Q: What does r2SCAN meta-GGA give for Ga-site Ge in CrGa2Ir in Fm-3m (1 out of 16)?
A: The average DOS within approximately ±0.4 eV of the Fermi level is 0.396 states/eV per atom, the spin polarisation of the electronic states near the Fermi level is 55.84 %, the total spin moment m_s of the cell is 27.16 μ_B and the largest single-site spin moment (m_max) is 3.425 μ_B.

Task: estimate the DFT (PBEsol) result for Sb-site P in CoSbZn in F-43m (1 out of 8).
Answer: average DOS within approximately ±0.4 eV of the Fermi level 0.714 states/eV per atom

Q: What does optB88-vdW give for Hf2Se3TaTe3 in Cm?
A: The average DOS within approximately ±0.4 eV of the Fermi level is 0.394 states/eV per atom.

Task: estimate the DFT (PBEsol) result for a neutral vacancy on the Zr sublattice (5-fold site) in SbZr2 in I4/mmm (periodic cell with 30 atoms).
Answer: average DOS within approximately ±0.4 eV of the Fermi level 0.708 states/eV per atom

Q: What does r2SCAN meta-GGA give for Sc substituting for Pd in PdSe2 in Pa-3 (1 in 8)?
A: The average DOS within approximately ±0.4 eV of the Fermi level is 0.570 states/eV per atom.

Task: estimate the DFT (PBEsol) result for Co-site Ti in C15 Co2Ta in Fd-3m (with 6.25% titanium).
Answer: average DOS within approximately ±0.4 eV of the Fermi level 1.353 states/eV per atom, total spin moment m_s of the cell 0.000 μ_B, largest single-site spin moment (m_max) 0.001 μ_B and spin polarisation of the electronic states near the Fermi level -1.82 %

Task: estimate the DFT-LDA result for Co2Ga3 in P-3m1.
Answer: average DOS within approximately ±0.4 eV of the Fermi level 0.738 states/eV per atom

Q: What does r2SCAN meta-GGA give for C-site P in CN3Nb3Ti in Pm-3m (1 out of 4)?
A: The average DOS within approximately ±0.4 eV of the Fermi level is 0.405 states/eV per atom.

Task: estimate the DFT (PBEsol) result for a neutral vacancy on the Zn sublattice (site 3 of 3) in PdSr4Zn3 in Pmm2 (periodic cell with 32 atoms).
Answer: average DOS within approximately ±0.4 eV of the Fermi level 0.696 states/eV per atom

Task: estimate the r2SCAN meta-GGA result for Se-site S in BiSc4SeTe2 in P2/m (1 out of 4).
Answer: average DOS within approximately ±0.4 eV of the Fermi level 0.523 states/eV per atom

Q: What does SCAN give for Al3MnY in Pm-3m?
A: The average DOS within approximately ±0.4 eV of the Fermi level is 0.345 states/eV per atom.

Task: estimate the HSE12s result for AuIn6Sr2 in P-3m1.
Answer: average DOS within approximately ±0.4 eV of the Fermi level 0.460 states/eV per atom

Task: estimate the DFT (PBEsol) result for Pd5Se4 in P2_1/c.
Answer: average DOS within approximately ±0.4 eV of the Fermi level 0.437 states/eV per atom

Q: What does HSE06 hybrid DFT give for Pt-site Au in Cu3Pt2 in P4_2/m (1 out of 12)?
A: The average DOS within approximately ±0.4 eV of the Fermi level is 0.307 states/eV per atom.

Q: What does DFT (PBEsol) give for Al-site Sn (site 1 of 3) in Al4Ca2IrPt3 in C222 (1 out of 12)?
A: The average DOS within approximately ±0.4 eV of the Fermi level is 0.420 states/eV per atom.

Task: estimate the MS-B86bl result for Ge2Hf3 in P4/mbm.
Answer: average DOS within approximately ±0.4 eV of the Fermi level 0.659 states/eV per atom

Q: What does optB86b-vdW give for Ba2YHfO6 in Fm-3m (remark: doubtful: a missing or small moment may come from starting with too little spin, or none)?
A: The average DOS within approximately ±0.4 eV of the Fermi level is 0.807 states/eV per atom.

Q: What does MS-PBEl give for Cd substituting for In in AgInSn in F-43m (1 in 8) (remark: doubtful)?
A: The average DOS within approximately ±0.4 eV of the Fermi level is 0.370 states/eV per atom.

Q: What does DFT-LDA give for Mo6Nb2W3 in C2/m?
A: The average DOS within approximately ±0.4 eV of the Fermi level is 0.555 states/eV per atom.

Task: estimate the TPSS result for PtW in Pmma.
Answer: average DOS within approximately ±0.4 eV of the Fermi level 0.608 states/eV per atom

Q: What does DFT (PBEsol) give for La substituting for Ba in Ba2Mg6In in C2/m (1 in 8)?
A: The average DOS within approximately ±0.4 eV of the Fermi level is 0.661 states/eV per atom.

Task: estimate the HSE06 hybrid DFT result for As3Ca2MgRh4 in P-4m2.
Answer: average DOS within approximately ±0.4 eV of the Fermi level 0.392 states/eV per atom

Task: estimate the r2SCAN+SOC result for a neutral Ta vacancy (5-fold site) in Sc2Ta3C4 in C2/m (27-atom cell).
Answer: average DOS within approximately ±0.4 eV of the Fermi level 0.294 states/eV per atom

Task: estimate the r2SCAN meta-GGA result for a neutral Zr antisite on the Ru site (site 1 of 3) in GaRu5Zr4 in P4/mmm (periodic cell with 40 atoms).
Answer: average DOS within approximately ±0.4 eV of the Fermi level 0.444 states/eV per atom

Q: What does DFT (PBEsol) give for YRhNiB2C in I-4m2?
A: The average DOS within approximately ±0.4 eV of the Fermi level is 0.213 states/eV per atom.

Task: estimate the r2SCAN meta-GGA result for Ir9PdW2 in P4/mmm.
Answer: average DOS within approximately ±0.4 eV of the Fermi level 0.624 states/eV per atom

Task: estimate the r2SCAN meta-GGA result for Mg-site Ca (next to 2 Ag, 8 Mg and 2 Y) in AgMg4Y in Pmma (1 out of 16).
Answer: average DOS within approximately ±0.4 eV of the Fermi level 0.496 states/eV per atom

Q: What does r2SCAN meta-GGA give for a neutral vacancy on the Zn sublattice (4-fold site) in Pd2Sr2Zn3 in C2/m (periodic cell with 28 atoms)?
A: The average DOS within approximately ±0.4 eV of the Fermi level is 0.422 states/eV per atom.

Task: estimate the TM result for Al-site Si (next to 6 Al, 2 Cu and 4 W) in Al4CuRuW2 in Pmm2 (1 out of 16).
Answer: average DOS within approximately ±0.4 eV of the Fermi level 0.484 states/eV per atom

Task: estimate the DFT (PBEsol) result for a neutral Sc antisite on the Y site (site 3 of 4) in ScSe7Y4 in Cm (periodic cell with 36 atoms).
Answer: average DOS within approximately ±0.4 eV of the Fermi level 0.258 states/eV per atom

Q: What does TM give for RuSc2Zn4 in P4/nmm?
A: The average DOS within approximately ±0.4 eV of the Fermi level is 0.285 states/eV per atom.

Task: estimate the HSE06 hybrid DFT result for Sr2Pd3ZnGa4 in P-4m2.
Answer: average DOS within approximately ±0.4 eV of the Fermi level 0.432 states/eV per atom